Computed values

Task: estimate the r2SCAN with the RPA's correction result for a neutral strontium monovacancy in KSr2Ir6Si6 [Fmmm].
Answer: energy of a vacancy of Sr with the RPA's correction 3.74 eV

Q: What does r2SCAN with the RPA's correction give for a neutral strontium monovacancy in NaCl-type strontia?
A: The energy of a vacancy of Sr with the RPA's correction is 8.33 eV.